formula & method & remark & W_sep [J/m^2] \\
\hline
the (60-61) twin boundary in WC-type TaN & RPBE & not checked against measurements; a lower structure may exist & 3.04 \\